First-principles data

Compound  Case  Theory  Remark  Average Bader charge of the cations in cation plane 1 [e]  Average Bader charge of the cations in cation plane 2 [e]  Average Bader charge of the cations in cation plane 3 [e]  Average Bader charge of the cations in cation plane 4 [e]  Average Bader charge of the cations in cation plane 5 [e]  Average Bader charge of the cations in cation plane 6 [e]
shorted capacitor of tetragonal (P4mm) PbZr0.5Ti0.5O3 (001) between Ru(0001) electrodes  11 cation planes thick, ending in PbO, ordered alloy, hcp Ru strained to fit the film, single domain, planes counted from the interface that the polarization points away from  r2SCAN+rVV10  not checked against measurements; an interface reacted  1.26  2.42  1.39  2.45  1.39  2.45
shorted FeCAP made of (001)-oriented Pca21 Hf0.5Zr0.5O2 and (111)-oriented, titanium-terminated TiN electrodes  8 cation planes thick, ordered alloy, rock-salt TiN strained to fit the film, single domain, polarization counted from cubic fluorite, with Ge in place of all the outermost cations at its top interface, polarized toward the top interface, planes counted from the interface that the polarization points away from  r2SCAN+rVV10  not checked against measurements; an interface reacted  2.23  2.66  2.67  2.67  2.67  2.67
a shorted capacitor of wurtzite ZnO (0001) between V-ended VN(111) electrodes  8 cation planes thick, rock-salt VN strained to fit the film, single domain, planes counted from the interface that the polarization points away from  r2SCAN+rVV10  not checked against measurements; an electrode reconstructed; an interface reacted  0.72  1.24  1.26  1.26  1.26  1.27